Simulation summary

## amorphous oxide of In and Ga in the atomic ratio 1:1, O atom (bonded to 2 In and 1 Ga; 3.28 Å from the defect) at an O vacancy with one H 2.4 Å away (charge -1; as H on metal; the missing O was bonded to 1 In and 2 Ga; the metals nearest to the vacant site are Ga at 1.3 Å, In at 1.9 Å, Ga at 2.2 Å, Ga at 3.6 Å and In at 3.6 Å)
r2SCAN results
remark: such values missed their lab check; a learned potential made the glass; metals trap two of the electrons, and in HSE06 such forms are almost never as stable as charge +1
quadrupole coupling C_Q of ¹⁷O: 3.51 MHz
field-gradient asymmetry η: 0.64

## amorphous oxide of In and Zn in the atomic ratio 5:1, O atom (bonded to 4 In at 2.04 to 2.30 Å), melt-quench model no. 6, without defects
r2SCAN results
remark: such values missed their lab check; a learned potential made the glass
quadrupole coupling C_Q of ¹⁷O: 2.68 MHz
field-gradient asymmetry η: 0.80

## amorphous oxide of Ga and Zn in the atomic ratio 1:1, O atom (bonded to 2 Ga and 1 Zn; to 1 Ga and 2 Zn without the defect; 3.83 Å from the defect) at an O vacancy (charge +2; the missing O was bonded to 2 Ga and 1 Zn; nearest metals Ga at 2.0 Å, Ga at 2.1 Å, Zn at 2.1 Å, Ga at 2.2 Å and Ga at 3.2 Å)
HSE06 on r2SCAN geometries results
remark: such values missed their lab check; a learned potential made the glass; includes a lasting rearrangement of the glass
quadrupole coupling C_Q of ¹⁷O: 6.02 MHz

## amorphous oxide of Ga and Zn in the atomic ratio 2:1, O atom (bonded to 1 Ga and 2 Zn at 1.82 to 1.98 Å), melt-quench model no. 3, without defects
r2SCAN results
remark: such values missed their lab check; a learned potential made the glass
quadrupole coupling C_Q of ¹⁷O: 4.82 MHz
field-gradient asymmetry η: 0.55

## amorphous form of Ga$_2$O$_3$, O atom (bonded to 3 Ga; 2.73 Å from the defect) at an O vacancy (charge +2; the missing O was bonded to 3 Ga; nearest metals Ga at 2.2 Å, Ga at 2.5 Å, Ga at 2.5 Å, Ga at 3.0 Å and Ga at 3.6 Å)
r2SCAN results
remark: such values missed their lab check; a learned potential made the glass
quadrupole coupling C_Q of ¹⁷O: 6.20 MHz
field-gradient asymmetry η: 0.31

## a-InGaZnO$_4$ (low density, 5.53 g/cc), O atom (bonded to 1 In, 1 Ga and 2 Zn; 2.10 Å from the defect) at an O vacancy with one H 4.3 Å away (charge +1; as H on metal; the missing O was bonded to 3 Ga and 1 Zn; the metals nearest to the vacant site are Ga at 2.1 Å, Zn at 2.2 Å, Ga at 2.4 Å, Ga at 2.5 Å and Ga at 3.1 Å)
LAK on r2SCAN geometries results
remark: such values missed their lab check; a learned potential made the glass; the structure isn't a minimum in HSE06
quadrupole coupling C_Q of ¹⁷O: -1.74 MHz

## amorphous multicomponent oxide with In, Ga and Zn cations in a mole ratio of 3:2:1, O atom (bonded to 2 In and 1 Ga; to 3 In and 1 Ga without the defect; 3.84 Å from the defect) at an O vacancy (charge +2; the missing O was bonded to 2 In, 1 Ga and 1 Zn; nearest metals In at 2.3 Å, In at 2.3 Å, Ga at 2.3 Å, Zn at 2.4 Å and Ga at 3.6 Å)
HSE06 on r2SCAN geometries results
remark: such values missed their lab check; a learned potential made the glass; includes a lasting rearrangement of the glass
quadrupole coupling C_Q of ¹⁷O: 4.07 MHz

## amorphous oxide of In and Ga in the atomic ratio 3:1, O atom (bonded to 3 In and 1 Ga; to 2 In and 1 Ga without the defect; 3.60 Å from the defect) at an O vacancy with one H 2.3 Å away (charge -1; as H on metal; the missing O was bonded to 4 In; the metals nearest to the vacant site are Ga at 1.6 Å, In at 2.2 Å, In at 2.3 Å, In at 2.6 Å and In at 3.7 Å)
LAK on r2SCAN geometries results
remark: such values missed their lab check; a learned potential made the glass; it may ionize in a larger cell; metals trap two of the electrons, and in HSE06 such forms are almost never as stable as charge +1
quadrupole coupling C_Q of ¹⁷O: -2.08 MHz